Formula	System	Method	Remark	Net spin on the atom (in its Voronoi cell) [electrons]
monoclinic hafnium(IV) oxide	W-for-Hf substitution paired with a C-for-O substitution (WHf–CO), charge +1, spin 1/2, on the O site with 4 Hf at a mean 2.20 Å, about C1 symmetry, nucleus: C with 1 W at 1.91 Å and 3 Hf at 2.33 to 2.44 Å, part of the defect and with the most spin	r2SCAN on HSE06 geometries	this charge is never the stable one	0.661